Calculated properties

Within DFT-PBEsol, KAgPtF$_6$ [P312] (remark: without LO-TO splitting) is found to have a top optical phonon of 566 cm-1.

Within DFT-PBEsol, LiSc4Ru2 [R-3m] is found to have a density of states within about 0.2 eV of the Fermi level of 0.691 states/eV per atom, a shear modulus (Hill average) of 24.96 GPa, a Young's modulus (Hill average) of 68.84 GPa, an elastic constant C11 of 123.3 GPa, an elastic constant C12 of 71.65 GPa and an elastic constant C13 of 85.93 GPa.

Ni$_3$GeTe$_2$ [P6$_3$/mmc] was studied in PBEsol+DMFT, where its largest lasting moment of a d shell in the paramagnet equals 0.084 μB, its largest instantaneous moment of a d shell equals 0.991 μB and its mass enhancement of the quasiparticles equals 1.255.

Within DFT-HSE06, Al$_7$P$_6$Sb [Cm] (at 1 GPa) is found to have a calculated smallest direct gap of 1.169 eV.

Within DFT (LDA), PdNiInSn [P4mm] (uniaxial [001] strain of -3.6%) is found to have a density of states within about 0.2 eV of the Fermi level of 0.381 states/eV per atom and a mean Fermi velocity of 6.677 10⁵ m/s.

Within rev-vdW-DF2, orthopyroxene MgGeO$_3$ (-2.25% equibiaxial strain in (001)) is found to have a mean electron mass of 0.38 m_e.

InCoGaF$_6$ [C2] was studied in DFT-PBEsol, where its volume equals 15.8 Å³/atom.

Ba$_2$Bi$_2$O$_7$ [C2/m] (-3.6% equibiaxial strain in (010)) was studied in DFT-r2SCAN, where its volume equals 21.1 Å³/atom.

Within PET-OMat-S (machine-learned potential), LaYAl$_2$O$_6$ [Imm2] (uniaxial [100] strain of +0.8%) is found to have an energy relative to the unstrained cell of 0.629 meV/atom and a uniaxial stress, positive in tension of 2.349 GPa.

Within DD-PBE0, HfTiFe$_3$As$_2$ [R3m] is found to have a calculated band gap of 0.87 eV.

Within DFT (LDA), CaTaO$_3$ [I4/mcm] is found to have a density of states within about 0.4 eV of the Fermi level of 0.296 states/eV per atom.

Within RPA@r2SCAN, AsCu$_3$ [Pm-3m] (remark: doubtful: it includes the strain energy of another functional's geometry) is found to have an energy of formation of -0.02 eV/atom. As measured, AsCu3 (phase not stated) has a formation enthalpy of -2.8 kcal/mol (298 K).

AlS [Cmcm] (on the lattice of GaS) was studied in rev-vdW-DF2, where its hole mass (harmonic mean over directions) equals 0.554 m_e.

NbS2 [P63/mmc] (-1% uniaxial strain along [11-20]) was studied in HSE06+D3(BJ), where its density of states within about 0.4 eV of the Fermi level equals 0.459 states/eV per atom, its energy relative to the unstrained cell equals 1.035 meV/atom and its uniaxial stress, positive in tension equals -2.009 GPa.

Within HSE03, CrPt$_5$ [Pm] (uniaxial [010] strain of +2.4%) is found to have a calculated band gap of 0.00 eV.

ordered Ga$_{0.5}$Al$_{0.5}$P [P3m1] (-2% equibiaxial strain in (0001)) was studied in GFN1-xTB (tight binding), where its volume equals 21.2 Å³/atom.